DFT results

* AlNb₆Sb (#200): r²SCAN (remark: the magnetic order is undecided) largest site-resolved magnetic moment 0.11 Bohr magnetons, magnetization 0.10 T, absolute DOS spin polarization at EF 16 %, energy gain of the FM state over the most stable alternative spin configuration 3 meV per magnetic atom
* SrLaNiRuO6 (Pc): r²SCAN largest site-resolved magnetic moment 1.62 Bohr magnetons, magnetization 0.00 T, energy gain of the FM state over the most stable alternative spin configuration -22 meV per magnetic atom
* Ga₄TbTi₂ (#139): r²SCAN (remark: 4f moments left out) largest site-resolved magnetic moment 0.77 Bohr magnetons, magnetization 0.00 T, absolute DOS spin polarization at EF 0.00 %, energy gain of the FM state over the most stable alternative spin configuration -13 meV per magnetic atom
* GdGeZn (#194): r²SCAN largest site-resolved magnetic moment 7.12 Bohr magnetons, magnetization 0.00 T, absolute DOS spin polarization at EF 0.00 %, energy gain of the FM state over the most stable alternative spin configuration -8 meV per magnetic atom